Task: estimate the optB86b-vdW on r2SCAN geometries result for Nb at an interstitial site (Nbᵢ) in tantalum disilicide (P6₂22, no. 180) (remark: not checked against measurements).
Answer: solution energy of Nb relative to bulk Nb 5.19 eV

Task: estimate the optB86b-vdW on r2SCAN geometries result for a Na-on-Si substitution (Na_Si) in niobium disilicide (P6₂22, no. 180) (remark: not checked against measurements).
Answer: defect formation energy of dissolved Na, chemical potentials fixed by bulk Na and bulk Si 3.12 eV